Simulation summary

compound & space group & system & method & result & expt. \\
\hline
InNi₂Th₂(110) surface & P4/mbm, No. 127 & non-spin-polarized & r2SCAN+rVV10 & work function φ 3.83 eV & - \\
YF₃ & P6₃/mmc, No. 194 & - & DFT-r2SCAN & formation energy -4.42 eV per atom & YF3 (Pnma): formation enthalpy = -1718.8 kJ/mol, or -4.4535 eV/atom (298 K) \\
CuAlSeS & Pmc21 & (010) surface & r2SCAN+rVV10 & ionization potential (semilocal DFT) 5.06 eV; E_vac − E_CBM (semilocal DFT) 3.22 eV & - \\
CdBa₂B₆O₁₂ & R-3, No. 148 & - & r2SCAN+rVV10 & ρ_calc 4.28 g/cc; signed distance to the hull of all other phases (positive above) 9 meV atom⁻¹; cohesive energy per atom 6.44 eV per atom & - \\
Al2O3: α-Al2O3 with 1 C and 1 N added, and 1 Al and 2 O removed, structure 755c89 & - & - & PBEsol & E − E_start -1.16 eV & - \\
HfS₂ & P6₃mc, No. 186 & - & r2SCAN+D4 & magnetization M 0.00 μB per atom & - \\
beta-Li₃N & - & compare: structure & PBE against the same structure & PBE energy relative to the lower-energy structure reported in the trial 18 meV atom⁻¹ & - \\
TiOBr₂ & C2/m, No. 12 & - & DFT-r2SCAN & r2SCAN electronic dielectric constant 5.32 & - \\